[PBEsol] L12 ZrIr3 (Pm-3m): c44 = 219.9 GPa, Poisson's ratio (Voigt–Reuss–Hill average) = 0.265, longitudinal wave velocity of the polycrystalline aggregate = 5.340 km s⁻¹, polycrystalline shear wave velocity = 3.021 km s⁻¹, elastic Debye temperature θ_D = 403.8 K